Computed values

- Ga2Al2N3P (space group R3m), +1% biaxial strain in the (0001) plane, other dimensions held: DFT (LDA) near-Fermi-level density of states (DOS, window half-width ≈ 0.2 eV) 0.079 states/eV per atom
- PtAgF6 (space group R-3), uniaxial strain ∥ [1-100]: +3%: DFT (LDA) near-Fermi-level density of states (DOS, window half-width ≈ 0.2 eV) 0.950 states/eV per atom
- MgPd3 (space group Pmmn): WC near-Fermi-level density of states (DOS, window half-width ≈ 0.2 eV) 0.706 states/eV per atom
- Sc2AsTe (space group R-3m), +2% uniaxial strain along [11-20]: BEEF-vdW near-Fermi-level density of states (DOS, window half-width ≈ 0.2 eV) 0.529 states/eV per atom, Fermi-surface average of vF 4.097 10⁵ m/s, strain-induced change in total energy 2.850 meV atom⁻¹, axial stress under uniaxial loading (tensile positive) 1.930 GPa
- Pd4NiCuSn2 (space group Pmmm), [010]–[001] shear strain: +1.5%: DFT-PBEsol near-Fermi-level density of states (DOS, window half-width ≈ 0.2 eV) 0.390 states/eV per atom, strain-induced change in total energy 0.810 meV atom⁻¹, τ_shear 1.161 GPa
- Cu8Sn (space group I4/mmm): TM near-Fermi-level density of states (DOS, window half-width ≈ 0.2 eV) 0.297 states/eV per atom
- Zr4Nb5 (space group P-3m1): DFT-HSE06 near-Fermi-level density of states (DOS, window half-width ≈ 0.2 eV) 0.863 states/eV per atom
- Fe3GeO4 (space group I-42m), at 6 GPa: DFT (LDA) (remark: not the ground state) near-Fermi-level density of states (DOS, window half-width ≈ 0.2 eV) 0.611 states/eV per atom, spin polarisation near the Fermi level -99.78 %, maximum local spin moment 3.672 μB